With r2SCAN, we obtain for ZnH4C4O4 (C2/c, no. 15) an elastic tensor component C46 of 0.6 GPa. Calculations on Al3Ga2Ag (C2/m, no. 12) with r2SCAN yield an elastic tensor component C46 of 1.2 GPa. Calculations on InRb3S3 (C2/m, no. 12) with r2SCAN+rVV10 yield an elastic tensor component C11 of 46.4 GPa, an elastic tensor component C12 of 10.0 GPa, an elastic tensor component C13 of 20.7 GPa, an elastic tensor component C22 of 27.8 GPa, an elastic tensor component C23 of 16.9 GPa and an elastic tensor component C33 of 31.7 GPa. With r2SCAN+U, we obtain for Co7H4P6O24 (P-1, no. 2) an elastic tensor component C24 of 0.8 GPa, an elastic tensor component C25 of -4.0 GPa, an elastic tensor component C26 of 0.6 GPa, an elastic tensor component C34 of -4.1 GPa, an elastic tensor component C35 of -13.1 GPa and an elastic tensor component C36 of -1.0 GPa. Calculations on La3(BO3)S3 (P-1) with r2SCAN yield an elastic tensor component C44 of 39.1 GPa, an elastic tensor component C55 of 42.7 GPa, an elastic tensor component C66 of 38.4 GPa, an elastic tensor component C14 of -3.5 GPa, an elastic tensor component C15 of 10.0 GPa and an elastic tensor component C16 of 2.1 GPa. Calculations on Rh3Mn2Si (Cmmm, no. 65) with r2SCAN yield an elastic tensor component C11 of 337 GPa, an elastic tensor component C12 of 130 GPa, an elastic tensor component C13 of 139 GPa, an elastic tensor component C22 of 347 GPa, an elastic tensor component C23 of 140 GPa and an elastic tensor component C33 of 294 GPa. Calculations on LiN (Immm, no. 71) with r2SCAN yield an elastic tensor component C11 of 113 GPa, an elastic tensor component C12 of 10.1 GPa, an elastic tensor component C13 of 34.1 GPa, an elastic tensor component C22 of 237 GPa, an elastic tensor component C23 of 15.0 GPa and an elastic tensor component C33 of 177 GPa. Calculations on C4H12CoO9 (Cc) with r2SCAN+U+rVV10 yield an elastic tensor component C44 of 18.8 GPa, an elastic tensor component C55 of 16.0 GPa, an elastic tensor component C66 of 13.6 GPa, an elastic tensor component C15 of -4.9 GPa, an elastic tensor component C25 of 2.8 GPa and an elastic tensor component C35 of -6.0 GPa.